Formula & Symmetry & Method & Remark & Bulk modulus B [GPa] \\
\hline
HgS3Se3Zn5 & P3m1 & DFT (PBEsol) & - & 68 \\
LiRhSbSc & F-43m & optB88-vdW & - & 106 \\
Rb2AcYS4 & P2/m & SevenNet-l3i5 (machine-learned potential) & - & 34 \\
KNa2SbSe3S & Cm & r2SCAN meta-GGA & - & 14 \\
AgHf4Pt & P4/mmm & MACE-MPA-0 (machine-learned potential) & - & 140 \\
CrMo3Ru2 & R-3m & HSE06 hybrid DFT & - & 279 \\
CuRhZr4 & Cmmm & MACE-MPA-0 (machine-learned potential) & - & 138 \\
YZrCu2 & Fm-3m & HSE06 hybrid DFT & doubtful & 86 \\
Al3Ru4Ti & I4/mmm & HSEsol & - & 242 \\
CaGaPtY & Amm2 & PET-OMAD-S (machine-learned potential) & - & 65 \\
NiCuTe & F-43m & DFT (PBEsol) & - & 120 \\
Ta5NbRh2 & P-4m2 & DFT (PBEsol) & - & 238 \\
MgIr2Ga & P4/mmm & DFT (PBEsol) & - & 207 \\
AgSn3 & P4/mmm & DFT (PBEsol) & - & 59 \\
Al2As2GaInSb2 & P2 & MACE-MPA-0 (machine-learned potential) & - & 53 \\
LaMgPt2Zn2 & P-3m1 & SevenNet-0 (machine-learned potential) & - & 89 \\